DFT results

| Compound | Space group | System | Functional | Remark | Result |
|---|---|---|---|---|---|
| β-gallium oxide | - | defect pair of substitutional Cl on the O site and substitutional Be on the Ga site, charge +2, on the O site with 3 Ga at 1.84 to 1.94 Å and the Ga site with 4 O at 1.84 to 1.87 Å, atom: Be with 3 O at 1.57 to 1.62 Å and 1 Cl at 2.31 Å, part of the defect | r²SCAN ΔSCF | such values missed their lab check, which had only other elements; the ground state's spin is unsure | ΔE_B(Be 1s) relative to Be_Ga (q = -1) 1.26 eV |
| wurtzite beryllium oxide | P6_3mc, #186 | defect pair of interstitial H and substitutional F on the O site, charge -2, atom: Be with 1 H at 1.40 Å, 3 O at 1.71 to 1.93 Å, 1 F at 1.75 Å and 2 Be at 2.07 to 2.20 Å, 1.4 Å from the defect | HSE06 ΔSCF on r²SCAN geometries | such values missed their lab check, which had only other elements | Be 1s binding energy shift with respect to the pristine bulk -1.96 eV |
| gallium arsenide (GaAs) | - | defect pair of substitutional Te on the As site and substitutional Be on the Ga site, charge 0, atom: Be with 3 As at 2.26 Å and 1 Te at 2.51 Å, part of the defect | HSE06 ΔSCF on r²SCAN geometries | such values missed their lab check, which had only other elements; one k-point can split like atoms by about 0.3 eV | ΔE_B(Be 1s) relative to Be_Ga (q = -1) 0.46 eV |
| gallium nitride (GaN) | - | interstitial Be, charge +2, atom: Be with 3 N at 1.68 Å and 6 Ga at 2.26 to 2.60 Å, part of the defect | PBEsol ΔSCF on r²SCAN geometries | such values missed their lab check, which had only other elements | ΔE_B(Be 1s) relative to Be_Ga (q = -1) 2.67 eV |
| aluminum nitride (AlN) | - | defect pair of substitutional Ge on the Al site and substitutional Be on the Al site, charge 0, atom: Be with 4 N at 1.80 to 1.92 Å, part of the defect | HSE06 ΔSCF on r²SCAN geometries | such values missed their lab check, which had only other elements | ΔE_B(Be 1s) relative to Be_Al (q = -1) 0.57 eV |